First-principles data

When Ga1 Lu1 O7 Sb1 Y1 (space group P4$_{1}$22) is calculated with HSE, the calculated energy band gap is 4.21 eV.

We ran r²SCAN on a (10-2) slab of Be4 Mg1 S10 Zn5 (space group Cm) and found that its surface energy per unit area is 0.62 J m⁻².

We ran r²SCAN on a (150) slab of Ga1 La1 O1 (space group Cmcm) and found that its surface energy per unit area is 0.76 J m⁻².

When Ga3N2O2F11 (space group C2/m) is calculated with r²SCAN+rVV10, the heat of formation is -2.12 eV/atom.

We ran r²SCAN on Ga3 Ni3 Si4 (space group Im-3m) and found that its shear modulus μ is 63 GPa and its Young modulus is 166 GPa.

We ran r²SCAN+rVV10 on Be2SiAs2Te (space group I-4m2) and found that its total magnetic moment per atom is 0.00 μ_B/atom.

When Al1 Ir8 O48 Rh3 V12 (space group C2/m) is calculated with r²SCAN+U, the bulk elastic modulus is 110 GPa.

We ran r²SCAN on O8 Sn3 Ti1 (space group Cmmm) and found that its electronic part of the relative permittivity (ε$_{el}$) is 4.66, its frequency of the softest optical mode at the Brillouin-zone center is 126 cm⁻¹ and its ω$_{max}$(Γ) with LO–TO splitting is 772 cm⁻¹.

When Ca4 Mg1 Ru1 (space group F-43m) is calculated with r²SCAN, for the best-conducting or the mean polarisation, the E$_{pl}$ of the lowest plasmon mode (best-conducting or average polarization) is 9.61 eV.

When ThN$_{2}$ (thorium dinitride) (space group Pa-3) is calculated with HSE, the calculated energy band gap is 2.54 eV.

We ran r²SCAN on Ca2 F2 Mg1 Si1 (space group P6$_{3}$/mmc) (remark: without LO-TO splitting) and found that its highest Γ-point phonon frequency is 437 cm⁻¹.

When O2 Si9 Y1 (space group P-3m1) (temperature: 300) is calculated with Boltzmann equation in r²SCAN, the average κ$_{L}$ at 300 K (BTE, r2SCAN) is 18.83 W/mK, the r2SCAN phonon thermal conductivity κ$_{ph}$ in the direction of poorest heat conduction at 300 K is 8.61 W/mK, the κ$_{ph}$ anisotropy (most conductive over least conductive direction) at T = 300 K in r2SCAN is 2.8, the mean phonon Γ/ω (r2SCAN, 300 K) is 1.0 % and the wave-like tunneling fraction of the lattice thermal conductivity at 300 K from the Boltzmann transport equation with r2SCAN is 3.20 %.